Ba6O5F (C2/m, No. 12), As replacing O (site 2 of 3), site fraction 1/15 by HSE06 => density of states within about 0.4 eV of the Fermi energy 0.149 states/eV per atom
CsAgAu2Se2 (C2/m, No. 12), neutral Se on the Ag site, cell size N_atoms = 36 by PBEsol (remark: doubtful) => total spin moment per cell 0.392 Bohr magnetons, maximum spin magnetic moment on a single atom 0.097 Bohr magnetons
Ti2Sn (P63/mmc, No. 194), Pd replacing Sn, x_Pd = 16.7% by PBEsol => density of states within about 0.4 eV of the Fermi energy 1.065 states/eV per atom
TlFeS2 (100) (C2/m, No. 12), 10.1 Å thick film by MACE-MPA-0 (machine-learned potential) (remark: not the ground state) => surface energy γ 0.09 J/m²
YCo2In (Pmma), (001) surface, 7.1 Å film by PBEsol => total magnetic moment per atom 0.55 Bohr magnetons per atom
MoI3 (Pmmn, No. 59), neutral I-site vacancy (site 3 of 4), 32-atom supercell, Mo-rich conditions by r2SCAN (remark: doubtful: it includes the strain energy of another functional's geometry) => formation energy 1.79 eV
Co2Pd2Ni3 (110) (Imm2, No. 44), 10.4 Å thick film by LDA (remark: doubtful: it includes the strain energy of another functional's geometry) => surface energy γ 2.45 J/m²
HgGa4Sb4Te (R3m), (11-20) surface, 8.7 Å film by PBEsol => surface energy γ 0.44 J/m²
Li3SrNb4O12 (Im-3, No. 204), neutral Sr on the Li site, pure-element reservoirs, 40-atom supercell by SevenNet-0 (machine-learned potential) => formation energy -0.60 eV
ZrS2Br2, neutral Zr vacancy in a sheet, 30-atom cell by r2SCAN => VBM depth below vacuum 6.34 eV
V11Ir (C2/m, No. 12), neutral vanadium-site vacancy (site 1 of 5), 24-atom supercell, V-rich conditions by r2SCAN => formation energy 2.73 eV
Hf2Rh2Au (P4/mbm, No. 127) by optB88-vdW (remark: doubtful) => density of states within about 0.2 eV of the Fermi energy 0.767 states/eV per atom
CdCN2 (R-3m, No. 166), Ni replacing Cd, site fraction 1/8 by PBEsol+SOC => total spin moment per cell 1.996 Bohr magnetons, maximum spin magnetic moment on a single atom 1.428 Bohr magnetons, magnitude of the largest atomic orbital magnetic moment 0.144 Bohr magnetons
WMo2S3Te3 (Cm, No. 8) by r²SCAN+D3(BJ) (remark: doubtful) => effective mass of electrons 0.55 m_0
ThSi2-type YSi2 (I41/amd, No. 141), In replacing Y, site fraction 1/10 by r2SCAN => lattice constant a 4.019 Å, cell parameter along the c axis 14.37 Å, ⟨d⟩ from the doped site to its 12 NNs 3.098 Å, ΔV_atom/V_atom 0.812 %
Sr5Pb3F (Fmmm, No. 69), neutral Pb-site vacancy (9-fold site), pure-element reservoirs, 36-atom supercell by r2SCAN => formation energy 1.18 eV